First-principles data

1. 4H-SiC (P6_3mc), C-vacancy-assisted migration of C-site B, path: the lowest for long-range travel within one plane, charge +1: PBEsol (remark: a rival form or path lies close; not checked against measurements) migration volume ΔVm = ∂Em/∂P 2.1 Å3, dE_m/dε for in-plane biaxial strain, (001) plane (ε > 0 in tension) -71 meV/%, lower limit over orientations of the slope of hopping barrier versus tensile strain, uniaxial loading along [100] -173 meV/%, maximum strain derivative of the migration barrier over orientations, uniaxial stress along [100] (tensile strain positive) 132 meV/%